crystal & space group & theory & permittivity at 633 nm (ε1) & permittivity at 633 nm (ε2) \\
\hline
C14 Laves phase ErRe$_2$ & - & r2SCAN & -8.0 & 30 \\
Ca$_2$MgPd$_4$Ga$_3$ & P-4m2 & r2SCAN & -13 & 13 \\
Ba$_2$RhPdIn$_6$ & Immm & r2SCAN & -6.6 & 26 \\
Pd$_2$IrTe$_4$ & C2/m & r2SCAN & -4.5 & 16 \\
SrZn$_2$In & Pmma & r2SCAN & -9.1 & 21 \\
Hf4C2AsP & P-6m2 & r2SCAN & 8.3 & 14 \\
Pd$_4$Au$_5$Bi & C2/m & r2SCAN & -9.9 & 19 \\
Sc3Zn3C & Fd-3m & r2SCAN & -3.4 & 18 \\
CsBiN & C2/m & r2SCAN+rVV10 & 3.2 & 7.0 \\
SrIn$_2$Sn$_3$ & C2/c & r2SCAN & -20 & 26 \\
Ni$_9$Zn$_2$Ge & P4/mmm & r2SCAN & -12 & 22 \\
ScCu$_4$In & F-43m & r2SCAN & -23 & 29 \\